Computed values

Within r²SCAN+rVV10, a Chevrel-phase MgMo3Se4(100) slab [P-1] is found to have a surface energy of 0.4 J/m2.

CsRbSi2Te4 [Fmm2] was studied in r2SCAN meta-GGA, where its density equals 3.70 g/cm³, its energy above competing phases equals 42 meV/atom and its cohesive energy equals 3.11 eV/atom.

PbSc7In7TiF48 [P1] was studied in r²SCAN0, where its net moment equals 0.0 μB/atom.

Within r2SCAN meta-GGA, TiRu2OsAl2 [P4/mmm] is found to have a bulk modulus of 236 GPa.

Within r²SCAN+rVV10, the (110) surface of cubic LaAlO3 [Pm-3m] (remark: about 1.5 eV less on a face of like energy; the crystal distorts in a learned potential) is found to have a semilocal ionisation energy of 6.77 eV and a semilocal electron affinity of 2.78 eV.

ScInAl2O6 [R3] was studied in r2SCAN meta-GGA, where its energy of formation equals -3.0 eV/atom.

Within r2SCAN meta-GGA, an orthorhombic lead(II) oxide(100) slab is found to have a surface energy of 0.1 J/m2.

a Be2TiO4(21-31) slab [R-3] was studied in r2SCAN meta-GGA, where its surface energy equals 1.1 J/m2.

The (001) surface of Ca2SnO2 [P4/nmm] was studied in the study of a molecule's splitting in DFT (r²SCAN, on a path from the gas that only a learned potential relaxed) (remark: on the CaO side of (001)), where its barrier to splitting gaseous H2O in r2SCAN equals 0.00 eV.

Within r²SCAN+rVV10, PdO2 [P-3m1] is found to have an energy of formation of -0.5 eV/atom.

Within band alignment in G0W0 (on r²SCAN's bands), an ordered GeSe1.5S0.5(110) slab [C2] (remark: from the mean of two faces 0.3 eV apart) is found to have an ionisation energy by G0W0 at the most stable face of 7.10 eV and an electron affinity by G0W0 of 4.19 eV.

Within r2SCAN meta-GGA, a Cs2TaVN4(111) slab [F-43m] (remark: may be polar) is found to have a surface energy of 1.2 J/m2.